Formula, Symmetry, System, Functional, Remark, Result
a-InGaZnO4 (6.9 OH/nm²), -, "C atom (bonded to 2 H, N and C; C-N 1.50 Å, C-C 1.52 Å; one of 2 alike) of intact adsorbed SiH2(NEt2)2, coverage 0.43 per nm²", r²SCAN on r²SCAN+rVV10 geometries, "one small patch, and a learned potential made the glass; the surface is metastable, as it has a lower form; at best metastable, as a reacted form is lower; a bond of the surface opens", "Bader charge of C (ground state) 0.33 e; Bader charge of C (with the core hole, counting its charge) -0.75 e; adsorbate's gain of Bader electrons with the core hole (which overstates the charge transfer) 0.14; range of the initial-state C 1s shifts over the like atoms (highest less lowest) 0.28 eV"
reaction Ti(CH3)Cp2* → Ti(CH3)(Cp)* + (Cp)* on N/Ti-terminated TiN(100), -, -, harmonic transition-state theory on optB88-vdW//rev-vdW-DF2, the same calculation in rev-vdW-DF2 missed its lab check on barriers, "log10 of the forward rate constant in s⁻¹ (200 °C) 11.7; log10 of the forward rate constant in s⁻¹ (300 °C) 11.9; log10 of the forward rate constant in s⁻¹ (400 °C) 12.1; log10 of the backward rate constant in s⁻¹ (300 °C, per site at unit coverages) 9.8"
β-Ga2O3, -, "N_O–Ge_Ga complex, in its lowest form at each charge", DFT-r2SCAN, its two charges lie on unlike sites or axes; not checked against measurements, transition level above valence band (+1/0) 1.02 eV; pressure coefficient of the transition level's height above the valence band (+1/0) 2 meV/GPa; pressure coefficient of the transition level's depth below the conduction band (+1/0) 43 meV/GPa
a-In–Ga–Zn–O with cation ratio In:Ga:Zn = 1:1:4, -, "O atom (bonded to 4 Zn; 2.98 Å from the defect) at an O vacancy with one H 3.8 Å away (charge -1; as H on metal; the missing O was bonded to 1 In, 1 Ga and 2 Zn; the metals nearest to the vacant site are Zn at 1.6 Å, In at 1.6 Å, Zn at 2.1 Å, Zn at 2.4 Å and Ga at 2.9 Å)", HSE06 on r²SCAN geometries, "such values missed their lab check; a learned potential made the glass; it may ionize in a larger cell; metals trap two of the electrons, and in HSE06 such forms are almost never as stable as charge +1", quadrupole coupling C_Q of ¹⁷O -2.53 MHz
amorphous In-Ga-Zn oxide (In:Ga:Zn = 2:3:1), -, "O atom (bonded to 1 In and 2 Ga; 3.21 Å from the defect) at an O vacancy (charge +2; the missing O was bonded to 2 Ga and 1 Zn; nearest metals Ga at 2.0 Å, Zn at 2.1 Å, Zn at 2.7 Å, Ga at 3.2 Å and Ga at 3.2 Å)", DFT-r2SCAN, such values missed their lab check; a learned potential made the glass; includes a lasting rearrangement of the glass, quadrupole coupling C_Q of ¹⁷O 5.79 MHz; field-gradient asymmetry η 0.56
reaction CH2CHCH* + O* → CHCHCH* + OH* on the Pt(111) surface, -, -, optB88-vdW//rev-vdW-DF2, not checked against measurements, reaction energy (each species adsorbed separately) 0.23 eV
m-HfO2, -, "Ta_Hf–Sc_Hf complex, charge -1, spin 1/2, about C1 symmetry, nucleus: O with 3 Hf at 2.13 to 2.25 Å and 1 Ta at 2.18 Å, 2.18 Å from the atom with the most spin", r²SCAN on HSE06 geometries, -, net spin on the atom (in its Voronoi cell) 0.043 electrons
"amorphous Si2N2O with 1.7 NH2, 3.4 OH and 3.4 NH per nm²", -, "etch step (*N)(*O)2Si(NH2) + HF(g) → (*N)(*O)SiF(NH2) + *OH (HF breaking the Si-O back bond, with a neighbouring group of the surface as the proton's relay), at the Si that starts bonded to O at 1.63, O at 1.64, N at 1.71 and N at 1.72 Å, whose 1.63 Å bond breaks, 1.18 nm² cell", rev-vdW-DF2//r²SCAN+rVV10, "not checked against measurements; its edge-sharing tetrahedra may be unusually reactive; one patch of a glass that a learned potential made; one site of one small amorphous model; the surface is metastable, as it has a lower form", reaction energy (from the separated reactants to the product) -0.24 eV
AlH(CH3)Cl adsorbed on Al/Cu-terminated η2-CuAl(001) (axes b < c < a), -, -, rev-vdW-DF2, -, shortest bond from adsorbate Al to surface Cu 2.46 Å; shortest bond from adsorbate Al to surface Al 2.71 Å; shortest bond from adsorbate Cl to surface Al 2.38 Å; shortest bond from adsorbate H to surface Al 1.72 Å; Al-C bond length within the adsorbate 1.96 Å; C-H bond length within the adsorbate 1.10 Å
wurtzite ZnO, P6_3mc, "point defect Pb_Zn, net spin 0 μB at charge +2 and 1 μB at charge +1", HISS, such values missed their lab check, vertical emission energy if radiative (electron capture at charge +2) 0.82 eV; vertical photoionization energy (electron release from charge +1) 2.88 eV; vertical emission energy if radiative (hole capture at charge +1) 0.59 eV; vertical photoionization energy (hole release from charge +2) 2.64 eV
amorphous In-Ga-Zn oxide (In:Ga:Zn = 2:1:2), -, "Zn atom (bonded to 4 O; 2.60 Å from the defect) at an O vacancy (charge 0; the missing O was bonded to 1 Ga and 3 Zn; nearest metals Zn at 1.2 Å, Ga at 1.9 Å, Zn at 2.3 Å, Zn at 2.6 Å and Zn at 3.6 Å)", HSE06 on r²SCAN geometries, such values missed their lab check; a learned potential made the glass, quadrupole coupling C_Q of ⁶⁷Zn -33.3 MHz
CuAu-type In0.5Ga0.5As, -, "point defect Au_Ga, net spin 0 μB at charge 0 and 1 μB at charge -1", HISS, the spin is unsure; such values missed their lab check, "relaxation energy (charge 0, from the geometry of charge -1) 0.09 eV; Huang Rhys factor (charge 0, from the geometry of charge -1) 6.8; effective phonon energy (charge 0, along the 0/-1 configuration coordinate) 12 meV; relaxation energy (charge -1, from the geometry of charge 0) 0.10 eV; Huang Rhys factor (charge -1, from the geometry of charge 0) 7.1; effective phonon energy (charge -1, along the 0/-1 configuration coordinate) 12 meV"
zircon (ZrSiO4), -, point defect Re_Si, r²SCAN with HSE06 band edges, "spin-orbit coupling matters here, and is left out; less sure for a partly filled d or f shell; the host's gap may be too narrow", transition level above valence band (+3/+2) 1.60 eV; transition level below conduction band (+3/+2) 4.85 eV; transition level above valence band (+2/+1) 2.47 eV; transition level below conduction band (+2/+1) 3.98 eV; transition level above valence band (+1/0) 3.80 eV; transition level below conduction band (+1/0) 2.65 eV
GeSe2 in the amorphous state, -, "reaction Ge-Se + H2O → Ge-OH + H-Se of one molecule with one Ge-Se bond, at one 2.4 Å bond picked as typical, with the attacked Ge bonded to 4 Se, and the leaving Se to 2 Ge at an angle of 101° to the bond, with the molecule beside it, before it reacts", r²SCAN+rVV10, a learned potential made the glass, Bader charge of the attacked Ge 0.99 e; Bader charge of the leaving Se -0.55 e; Bader charge of the molecule's O -1.23 e; Bader charge of the transferred H 0.59 e
self-trapped holes (a peroxide at charge +2) in amorphous In-Ga-Zn oxide (In:Ga:Zn = 4:2:3), -, "Fermi level at the conduction band minimum, against the perfect film", HISS, "a learned potential made the glass; not checked against measurements, and a related check on crystals missed", standard deviation over sites at the top of the valence band of the formation energy (charge +2) 0.39 eV
a-In–Ga–Zn–O with cation ratio In:Ga:Zn = 3:1:1, -, "In atom (bonded to 4 O at 2.02 to 2.12 Å), defect-free, quenched sample 7", r²SCAN with semicore states, "such values missed their lab check, which had only other elements; a learned potential made the glass", quadrupole coupling C_Q of ¹¹⁵In -285 MHz
SiIOC(CH3)(CHC(CH3)(O))(ads) → acac(ads) + SiI(ads) on CoSi2(110) (Co/Si-terminated), -, acac: acetylacetonate, rev-vdW-DF2, "this method missed its lab check; the saddle has no imaginary mode on a rigid slab; the surface itself rearranges; the barrier may be too low, as DFT didn't follow the whole path", activation barrier from the adsorbed reactant 0.37 eV
"H-transfer step from adsorbed CH2OH to the Ir(100) surface, CH2OH* → CHOH* + H*", -, -, harmonic transition-state theory on rev-vdW-DF2, this method missed its lab check on barriers; the saddle is mainly another motion than the bond's breaking, "log10 of the forward rate constant in s⁻¹ (200 °C) 10.4; log10 of the forward rate constant in s⁻¹ (300 °C) 10.9; log10 of the forward rate constant in s⁻¹ (400 °C) 11.3; log10 of the backward rate constant in s⁻¹ (300 °C, per site at unit coverages) 4.5"
rutile SnO2, P42/mnm, "Ta on Sn's site next to Zn on Sn's site, charge 0, spin 1/2, about Cs symmetry, nucleus: Sn with 6 O at 2.05 to 2.08 Å, 4.8 Å from the atom with the most spin, mean of 2 alike", PBEsol on HSE06 geometries, -, net spin on the atom (in its Voronoi cell) -0.001 electrons
Ti, P63/mmc, "free-standing 1.03 nm diameter [2-1-10] nanowire, 14 atoms per repeat", RPBE on rescaled r²SCAN geometries, a lower magnetic state may have been missed, density of states at the Fermi level 1.25 states/(eV atom)
"initially bare Mo(100), then modified (added S: 5.1 per nm²)", -, "recoil ejection of Mo from the surface, kick along the outward normal to the Mo atom, which has 9 Mo-Mo and 2 Mo-S bonds to the surface and lies 1.06 Å below the highest atom, 0.79 nm² cell at 0 K", r²SCAN molecular dynamics, "this method missed its lab check on differences between elements' cohesive energies; from the kinematics of one elastic head-on hit from behind, so not a sputtering threshold", minimum He ion energy to give the threshold recoil 48.0 eV; minimum Ne ion energy to give the threshold recoil 12.9 eV; minimum Ar ion energy to give the threshold recoil 8.89 eV; minimum Kr ion energy to give the threshold recoil 7.42 eV; minimum Xe ion energy to give the threshold recoil 7.57 eV; minimum electron energy to give the threshold recoil 258 keV
Al3Ni2, P-3m1, "Zn diffusion via vacancies, on Al's site, paired with a vacancy of Al", PBEsol on r²SCAN geometries, not checked against measurements, solute-vacancy binding energy (positive if they attract) 0.00 eV
a-Hf0.5Zr0.5O2 on a-SiO2, -, Hf atom (bonded to 6 O at 1.96 to 2.62 Å; 4.6 Å from the defect's centre; 1.7 Å into the amorphous Hf0.5Zr0.5O2 from the interface) at interstitial H (charge +1; 1.7 Å into the amorphous SiO2 from the interface) in a stack, PBEsol ΔSCF on HSE06 geometries, atoms' shifts narrowly missed their lab check; one small model of the interface; the frozen core made Hf's shifts 21% too large in test molecules, core-level Hf 4f binding-energy shift (relative to the mean line inside the amorphous Hf0.5Zr0.5O2 without the defect) 0.33 eV; initial-state part of the Hf 4f shift (relative to the mean line inside the amorphous Hf0.5Zr0.5O2 without the defect) 0.18 eV; final-state (screening) part of the Hf 4f shift (relative to the mean line inside the amorphous Hf0.5Zr0.5O2 without the defect) 0.15 eV
zinc-blende SiC, -, "vanadium at the Si position, 3C polytype, charge 0, spin 1/2, about D2d symmetry, nucleus: Si with 4 C at 1.88 to 1.89 Å, 3.09 Å from the atom with the most spin, mean of 4 alike", DD-PBE0 on HSE06 geometries, the isotropic part lacks core polarization, isotropic ²⁹Si hyperfine coupling a -0.32 MHz; axial ²⁹Si hyperfine coupling b (A∥ = a + 2b) -0.38 MHz
hydroxylated cubic bixbyite Y2O3(111) (3.1 bridging OH/nm²), -, "Ti atom (in C6H18N3Ti; bonded to 3 N, and to O of the surface) of the adsorbed product of the step O-H* + Ti(NMe2)4 → O-Ti(NMe2)3* + HNMe2, coverage 0.52 per nm²", r²SCAN on r²SCAN+rVV10 geometries, "the product may have lower forms; less sure, as electrons probably drifted into a level that the hole pulls down", "Bader charge of Ti (with the core hole, counting its charge) 1.80 e; adsorbate's gain of Bader electrons with the core hole (which overstates the charge transfer) 0.43"
"GaN(0001), with OH on three in four of the top Ga atoms and H2O on the rest", -, "surface O atom (bonded to H, and to Si of the adsorbate; accepting 2 H bonds from O, donating an H bond to O; 1.4 Å above the adsorbate-free surface's top heavy atom) beside reacted SiMe3Cl (split into C3H10OSi (with OH from the slab, with no bond to the surface) and Cl (on Ga)), coverage 0.95 per nm²", r²SCAN+rVV10, "the slab has an unscreened polarization field; the surface is metastable, as it has a lower form; other products may be lower", bond length O-H 1.03 Å; bond length O-Si (to the adsorbate) 1.67 Å; shortest hydrogen-bond length from H to its acceptor (accepted from O) 1.54 Å; hydrogen-bond length from H to its acceptor (donated to O) 1.46 Å
amorphous Ga-Zn oxide (Ga:Zn = 5:1), -, "Ga atom (with a share of the trapped electrons; neighbours O at 1.94, 1.96 and 1.98 Å; nearest metal Ga at 2.87 Å; 1.65 Å from the defect) at an O vacancy (charge 0; the missing O was bonded to 3 Ga; nearest metals Ga at 1.6 Å, Ga at 1.7 Å, Ga at 2.1 Å, Zn at 2.8 Å and Ga at 3.0 Å)", LAK on r²SCAN geometries, such values missed their lab check; a learned potential made the glass, quadrupole coupling C_Q of ⁷¹Ga -31.1 MHz; field-gradient asymmetry η 0.25
β-phase Si3N4(0001) at coverages of 6.0 NH2 nm⁻² and 6.0 NH nm⁻², -, "reaction Al-N-H* + Si2Cl6 → Al-N-Si(SiCl3)Cl2* + HCl (next cycle's ligand exchange; following N-H* + AlMe3 → N-AlMe2* + CH4 and then N-AlMe2* + NH3 → N-AlMe(NH2)* + CH4 and then N-AlMe(NH2)* + NH3 → N-Al(NH2)2* + CH4; the grafted Al is bonded to one N and two NH2 of the surface; SiCl3 = trichlorosilyl), 1.50 nm² cell", r²SCAN+rVV10, -, zero-point correction to the activation barrier (from the adsorbed state) -0.04 eV; zero-point correction to the transition-state energy (relative to the separated reactants) 0.02 eV; zero-point correction to the adsorption energy before reaction 0.06 eV; zero-point correction to the reaction energy (from the separated reactants to the separated products) -0.12 eV
one Br atom on free-standing graphene with a divacancy whose 4 rim atoms are replaced by N and O in turn, -, where it lands, r²SCAN+rVV10, -, harmonic wavenumber of the guest with the sheet held still (highest mode) 108 cm-1
GaSb, F-43m, "recoiling Ga atom, bonded to 4 Sb, 144-atom cell at 0 K, kicked along [-1 1 0.2], 43° from pointing at a bonded neighbour, on a line that passes 0.6 Å from the Ga atom 4.3 Å ahead", r²SCAN molecular dynamics, not checked against measurements, energy stored in the relaxed damage (after a recoil of 7.57 eV) 4.07 eV; energy stored in the relaxed damage (after a recoil of 8.29 eV) 4.07 eV
a-Ga-Zn-O (cation ratio Ga:Zn = 2:1), -, "O atom (bonded to 3 Ga; 3.05 Å from the defect) at an O vacancy holding one H (charge +1; as H on metal; the missing O was bonded to 3 Ga; nearest metals Ga at 1.8 Å, Ga at 1.9 Å, Ga at 2.8 Å, Ga at 3.5 Å and Ga at 3.7 Å)", DFT-r2SCAN, "not checked against measurements; a learned potential made the glass; includes a lasting rearrangement of the glass; without the cell's charged background, about 0.2 eV higher per unit of positive charge; with the core hole its sign may differ", initial-state O 1s binding-energy shift (relative to its element's mean in the defect-free film) 0.05 eV; initial-state O 1s binding-energy shift (relative to the same atom without the defect) 0.06 eV
wurtzite AlN, P63mc, "O on N's site next to Ti on Al's site, charge 0, spin 1, about Cs symmetry, nucleus: Al with 4 N at 1.85 to 1.90 Å, 3.19 Å from the atom with the most spin", DFT-HSE06, the isotropic part lacks core polarization, isotropic ²⁷Al hyperfine coupling a 3.49 MHz; axial ²⁷Al hyperfine coupling b (A∥ = a + 2b) -0.40 MHz